r²SCAN gives Ni$_{2}$RhIrAl$_{4}$ in R$\bar{3}$m (remark: elastically unstable) a crystallographic density D$_{x}$ of 8.51 g cm⁻³. r2SCAN+rVV10 predicts that LiScPaSe$_{4}$ in Imma has a d$_{NN}$(Li–Se) of 2.59 angstrom, a d$_{NN}$(Sc–Se) of 2.72 angstrom and a d$_{NN}$(Pa–Se) of 2.84 angstrom. HSE predicts that CsNbBr$_{3}$Cl$_{3}$ in R3m has a computed minimum direct band gap of 2.52 eV and a computed band gap including spin-orbit coupling of 2.44 eV. r2SCAN+rVV10 predicts that CsZnI3 in Cmc21 has a computed minimum direct band gap of 3.51 eV and a computed band gap including spin-orbit coupling of 3.23 eV. r²SCAN predicts that BaAu$_{4}$In$_{2}$Ga in R$\bar{3}$m has a Ba 5d contribution to N(E$_{F}$) in states per eV per Ba atom of 0.46, an Au 5d contribution to N(E$_{F}$) in states per eV per Au atom of 0.075, an In 5s contribution to N(E$_{F}$) in states per eV per In atom of 0.11, an In 5p contribution to N(E$_{F}$) in states per eV per In atom of 0.35, a Ga 4s contribution to N(E$_{F}$) in states per eV per Ga atom of 0.16 and a Ga 4p contribution to N(E$_{F}$) in states per eV per Ga atom of 0.30. r2SCAN + SOC gives KNa$_{3}$Au$_{2}$Sb$_{2}$ in Pm a spin-orbit-induced spin splitting in the valence band of 0.00 meV, an energy separation of the spin-split conduction bands of 12 meV and a spin-splitting coefficient α$_{CB}$ of 0.54 eV Å. r²SCAN predicts that Sc$_{3}$ZrPt$_{4}$ in I4/mmm has a Sc 3d contribution to N(E$_{F}$) in states per eV per Sc atom of 0.64, a Zr 4d contribution to N(E$_{F}$) in states per eV per Zr atom of 1.08 and a Pt 5d contribution to N(E$_{F}$) in states per eV per Pt atom of 0.29. r2SCAN+rVV10 shifted to the HSE06 gap gives Cs8Sb2Se in Immm a refractive index n (λ → ∞) of 2.44, a high-frequency relative permittivity of 5.97, a real part of the complex refractive index at 589 nm of 3.26, a long-wavelength birefringence of 0.107, a birefringence value (Δn) at λ = 589 nm of 1.001 and a direct-transition absorption onset at α = 1 × 10⁴ cm⁻¹ of 1.56 eV. r2SCAN+rVV10 gives CdInCl$_{3}$ in Pnma a Cd-site V$_{zz}$ of 2.74 ×10²¹ V/m², a (V$_{xx}$ − V$_{yy}$)/V$_{zz}$ at the Cd site of 0.52, an In-site V$_{zz}$ of -1.85 ×10²¹ V/m², a (V$_{xx}$ − V$_{yy}$)/V$_{zz}$ at the In site of 0.52, an abs(C$_{Q}$) for In of 34.5 MHz and an In NQR frequency ν$_{NQR}$ (highest line) of 5.63 MHz. r2SCAN+rVV10 predicts that AgGaSnSe$_{4}$ in I$\bar{4}$ has a d$_{NN}$(Ga–Se) of 2.42 angstrom, a d$_{NN}$(Sn–Se) of 2.55 angstrom and a d$_{NN}$(Ag–Se) of 2.63 angstrom. r2SCAN shifted to the HSE06 gap + SOC predicts that RbPbCl$_{3}$ in R$\bar{3}$ has a RI at 589 nm (polarization ⊥ c) of 1.85 and a refractive index for 589 nm light polarised parallel to the c-axis of 1.83. r²SCAN gives LaAgTiO4 in P4/nmm an average electron effective mass of 0.81 m_0. r2SCAN+rVV10 gives Tl2HoErSe4 in P2/m a d$_{NN}$(Er–Se) of 2.84 angstrom, a d$_{NN}$(Ho–Se) of 2.85 angstrom and a d$_{NN}$(Tl–Se) of 3.28 angstrom. r²SCAN predicts that MgHf2Pd2 in P4/mbm has an E$_{form}$ of -0.56 eV per atom. r²SCAN gives Ti$_{3}$SiC in Cmcm a Si-site V$_{zz}$ of 3.36 ×10²¹ V/m², a (V$_{xx}$ − V$_{yy}$)/V$_{zz}$ at the Si site of 0.54, a C-site V$_{zz}$ of 0.09 ×10²¹ V/m² and a (V$_{xx}$ − V$_{yy}$)/V$_{zz}$ at the C site of 0.62. r2SCAN+U gives TlMnCr$_{2}$O$_{8}$ in C2/m a magnitude of the Mn spin magnetic moment with spin-orbit coupling of 3.29 μB. r2SCAN+rVV10 gives RbTaTe$_{3}$ in P6$_{3}$/mmc a Ta 5d contribution to N(E$_{F}$) in states per eV per Ta atom of 0.13, a Te 5s contribution to N(E$_{F}$) in states per eV per Te atom of 0.002 and a Te 5p contribution to N(E$_{F}$) in states per eV per Te atom of 0.58. r²SCAN predicts that CuScOS in P222$_{1}$ has a S 3p orbital occupancy per atom of 4.9 and a band center ε_3p − E$_{VBM}$ of occupied S states of -3.02 eV. r2SCAN+rVV10 gives Cu$_{2}$TeCl$_{6}$ in R$\bar{3}$ a Cu-site V$_{zz}$ of 8.24 ×10²¹ V/m², a (V$_{xx}$ − V$_{yy}$)/V$_{zz}$ at the Cu site of 0.00, an abs(C$_{Q}$) for Cu of 43.8 MHz, a Cu NQR frequency ν$_{NQR}$ (highest line) of 21.9 MHz, a Te-site V$_{zz}$ of -2.74 ×10²¹ V/m² and a (V$_{xx}$ − V$_{yy}$)/V$_{zz}$ at the Te site of 0.00. r²SCAN predicts that V$_{2}$P in P$\bar{6}$2m has an elastic modulus c$_{11}$ of 372 GPa, an elastic modulus c$_{12}$ of 185 GPa, an elastic modulus c$_{13}$ of 140 GPa, an elastic modulus c$_{33}$ of 328 GPa and an elastic modulus c$_{44}$ of 125 GPa. r²SCAN gives Mg$_{2}$In$_{6}$Sn in P$\bar{1}$ a σ$_{abs}$/V for a small spherical nanoparticle in water at λ = 400–700 nm of 5.9 μm²/μm³ and a σ$_{abs}$/V for a small spherical nanoparticle in water at λ = 700–1350 nm of 1.5 μm²/μm³. r²SCAN predicts that Pd3CrSe4 in P-43m has a Pd 4d contribution to N(E$_{F}$) in states per eV per Pd atom of 0.79, a Cr 3d contribution to N(E$_{F}$) in states per eV per Cr atom of 0.72 and a Se 4p contribution to N(E$_{F}$) in states per eV per Se atom of 0.74. r2SCAN+rVV10 gives Sc2Te3 in C2/m an average Bader volume of Sc of 11.7 Å^3 and an average Bader volume of Te of 41.6 Å^3. r²SCAN gives SrPbCr$_{2}$O$_{8}$ in P$\bar{3}$m1 an energy above the convex hull of 74 meV atom⁻¹, a crystal binding energy relative to isolated atoms of 4.94 eV per atom, a crystallographic density D$_{x}$ of 4.18 g cm⁻³ and a formation energy per atom including spin-orbit coupling of -2.055 eV per atom. r²SCAN predicts that La$_{4}$RhPt$_{3}$ in Pmm2 has a ⟨ε$_{2}$^inter⟩ (800–2500 nm) of 18. HSE predicts that NiCoSb$_{2}$S$_{2}$ in P2$_{1}$ has a size of the largest magnetic moment inside any cobalt atomic sphere of 0.91 μB, a size of the largest magnetic moment inside any nickel atomic sphere of 0.83 μB and a size of the largest magnetic moment inside any antimony atomic sphere of 0.13 μB. r²SCAN predicts that the 193Ir Mössbauer resonance in IrPS in P2$_{1}$/c has a δ(Ir) relative to metallic Ir of 0.13 mm/s. r2SCAN+rVV10 shifted to the HSE06 gap predicts that ErTmAg$_{2}$S$_{4}$ in P2/m has a n(589 nm, E ⊥ ab) of 2.62, a b-axis refractive index at 589 nm of 2.75 and a refractive index along the a axis at 589 nm of 2.75. r²SCAN gives V$_{2}$PtGa in P4/mmm a ħω_p (intraband, unscreened) of 5.12 eV, a minimum unscreened plasma energy over polarizations of 4.55 eV, an energy of the lowest-lying plasmon of 15.44 eV, a Q$_{LSP}$ (−ε′/ε″) at 633 nm of 0.06, a solar absorptance α$_{s}$ (opaque) of 41 % and a daylight transmittance of a 10 nm film of 22 %. r²SCAN predicts that YSc$_{2}$HfRh$_{4}$ in R$\bar{3}$m has a σ$_{abs}$/V for a small spherical nanoparticle in water at λ = 400–700 nm of 20 μm²/μm³ and a σ$_{abs}$/V for a small spherical nanoparticle in water at λ = 700–1350 nm of 7.7 μm²/μm³. r²SCAN gives Mg$_{2}$Rh$_{5}$CuSi$_{2}$ in P4/mbm a ρ × λ (worst axis) of 29.7 ×10⁻¹⁶ Ω m². r²SCAN gives Sr$_{2}$Pd$_{4}$AuGa$_{3}$ in P$\bar{4}$m2 a Drude plasma energy ħΩ_p of 4.65 eV, a root mean square (RMS) electron velocity on the Fermi surface of 6.02 ×10⁵ m/s, a ρλ of 14.3 ×10⁻¹⁶ Ω m², a ħω_p,min of 3.33 eV, a largest principal value of ω$_{p}$ of 5.18 eV and a resistivity–mean free path product along the best axis of 11.6 ×10⁻¹⁶ Ω m².